DFT results

DFT (PBE) gives Na4EuSi2S6 (C2/m, #12) a net spin moment of 0.54 μB/atom.
DFT (r2SCAN) gives KCuMgS2 (I-4m2, #119) a net spin moment of 0.00 μB/atom.
DFT (r2SCAN) gives KScBr4 (P2_1/c, #14) a net spin moment of 0.00 μB/atom.
rev-vdW-DF2 gives ThSe3 (P2_1/m, #11) a net spin moment of 0.00 μB/atom.